* trigonal HgZn2SeTe2 [#156], neutral mercury vacancy (next to 4 Te), supercell size: 36 atoms, reference: pure elements: r2SCAN+SOC E_f 1.07 eV
* triclinic CdHg2ZnTe4 [#1], neutral antisite cadmium on the mercury sublattice (site 1 of 2), supercell size: 32 atoms, reference: pure elements: DFT (r2SCAN) E_f -0.74 eV
* orthorhombic TaNb2WSe8 [#25], neutral oxygen interstitial, supercell size: 24 atoms, reference: pure elements: HSE06+D3(BJ) (remark: doubtful: it includes the strain energy of another functional's geometry) E_f -1.46 eV
* monoclinic Cu2HgSiS2Se2 [#5], neutral antisite silicon on the copper sublattice, supercell size: 32 atoms, reference: pure elements: DFT (r2SCAN) E_f 2.73 eV
* cubic Au3In [#221], neutral interstitial gold, Au-rich environment, 32 atoms per supercell: PET-OMat-S (machine-learned potential) E_f 1.22 eV
* Ga4Al3P3As4 [Cm], neutral H interstitial, 28-atom cell, from the pure elements: PET-OMat-S (machine-learned potential) E_f 1.23 eV
* hexagonal Zr4ZnN3 [#194], neutral interstitial zinc, supercell size: 48 atoms, reference: pure elements: hybrid DFT (HSE06) (remark: doubtful: it includes the strain energy of another functional's geometry) E_f -0.96 eV
* monoclinic Se2S [#4], neutral selenium vacancy (site 2 of 2), S-rich environment, 48 atoms per supercell: PBEsol+D3(BJ) (remark: doubtful: it includes the strain energy of another functional's geometry) E_f 1.56 eV
* KSrRhH6 [F-43m], neutral Rh vacancy, 36-atom cell, from the pure elements: MS2 (remark: doubtful: it includes the strain energy of another functional's geometry) E_f 4.61 eV
* monoclinic InAlSe2 [#9], neutral argon interstitial, supercell size: 32 atoms, reference: pure elements: MACE-MPA-0 (machine-learned potential) E_f 0.81 eV
* rhombohedral MgZn6O7 [#146], neutral oxygen vacancy (site 2 of 3), supercell size: 28 atoms, reference: pure elements: DFT-PBEsol E_f 4.19 eV
* orthorhombic K2NaInSb2 [#64], neutral antimony vacancy (4-fold site), supercell size: 24 atoms, reference: pure elements: r2SCAN+D3(BJ) (remark: doubtful: it includes the strain energy of another functional's geometry) E_f 2.33 eV